DFT results

- ClFr₂I₄NbSe (I4mm): HSE06 hybrid DFT (remark: doubtful: it includes the strain energy of another functional's geometry) ΔE_mix vs. I4mm Fr₂NbSeCl₅ and I4mm Fr₂NbSeI₅ 13.73 meV atom⁻¹